Calculated properties

diamond cubic silicon, Ga–Ni complex (Ga_Si–Ni_i), charge 0, spin 1/2, about Cs symmetry, nucleus: Si with 4 Si at 2.36 Å, 5.88 Å from the atom with the most spin, mean of 2 alike; HSE (remark: the isotropic part lacks core polarization); ²⁹Si a_iso: -10.3 MHz; A_dip(²⁹Si) (A∥ = A_iso + 2A_dip): -1.95 MHz
4H-silicon carbide, Mg-for-Si substitution complexed with a vanadium-for-Si substitution, 4H polytype, charge +1, spin 1, on the hexagonal site of Si and the quasi-cubic site of Si, about Cs symmetry, nucleus: Si with 4 C at 1.86 to 1.89 Å, 1.86 Å from the atom with the most spin, mean of 2 alike; HSE (remark: the isotropic part lacks core polarization); ²⁹Si a_iso: 11.6 MHz; A_dip(²⁹Si) (A∥ = A_iso + 2A_dip): -0.69 MHz